Computed values

| Compound | Symmetry | Functional | Remark | Highest optical phonon frequency at Γ [1/cm] |
|---|---|---|---|---|
| Ru2GeSi | P2_1, no. 4 | DFT (PBEsol) | without LO-TO splitting | 429 |
| Ti2TaMo3 | Cmmm, no. 65 | DFT (PBEsol) | without LO-TO splitting | 245 |
| ZnSiO3 | C2/m, no. 12 | rigid-ion Morse (force field) | doubtful: it relaxed to a cell whose proportions differ from the given one's by over 8%; without LO-TO splitting | 967 |
| ZnBi2Se4 | R-3m | PET-OMAD-S+D3(BJ) (machine-learned potential) | without LO-TO splitting | 196 |
| MnZnPCl | R3m | MACE-MPA-0+D3(BJ) (machine-learned potential) | not the ground state; without LO-TO splitting | 352 |
| RuCoGeSi | P2_1, no. 4 | MACE-MPA-0 (machine-learned potential) | without LO-TO splitting | 375 |
| BaCa2F6 | P-3m1 | SevenNet-l3i5 (machine-learned potential) | without LO-TO splitting | 366 |
| MoGeSi | P2_1/m, no. 11 | PET-OMat-S (machine-learned potential) | without LO-TO splitting | 407 |
| TiTaSi2 | P-6m2, no. 187 | PET-OMAD-S (machine-learned potential) | without LO-TO splitting | 431 |
| AgCuSn | I4/mmm, no. 139 | PET-OMat-S (machine-learned potential) | without LO-TO splitting | 168 |
| Hg2In | I4/mmm, no. 139 | PET-OMat-S (machine-learned potential) | without LO-TO splitting | 61 |
| CdSiNSb | P3m1, no. 156 | SevenNet-0 (machine-learned potential) | without LO-TO splitting | 787 |
| CdSnSb2 | P3m1, no. 156 | DFT (PBEsol) | without LO-TO splitting | 181 |
| MnFe2Ni3 | Pmmm | MEAM (force field) | without LO-TO splitting | 267 |
| GeSi3C3Sn | R3m, no. 160 | SevenNet-0 (machine-learned potential) | without LO-TO splitting | 850 |
| Cd2HgS2Te | P3m1 | PET-OMAD-S (machine-learned potential) | without LO-TO splitting | 279 |
| HfZr2CN2 | P-3m1 | DFT (PBEsol) | without LO-TO splitting | 600 |
| AuCuSn2 | Pnnm | PET-MAD-S 1.6 (machine-learned potential) | without LO-TO splitting | 213 |
| InGaAlAs3 | Imm2, no. 44 | PET-OMAD-S (machine-learned potential) | without LO-TO splitting | 352 |
| Ga2AlAs2Sb | Imm2 | PET-OMAD-S (machine-learned potential) | without LO-TO splitting | 348 |
| ScInN2 | C2/m, no. 12 | PET-MAD-S 1.6 (machine-learned potential) | without LO-TO splitting | 611 |
| Ta2WRu | P4/mmm | MACE-MPA-0 (machine-learned potential) | without LO-TO splitting | 195 |
| ZnSiN2 | R3m, no. 160 | PET-OMAD-S (machine-learned potential) | without LO-TO splitting | 1009 |
| Ni2AsBi | P-6m2, no. 187 | PET-OMat-S (machine-learned potential) | without LO-TO splitting | 258 |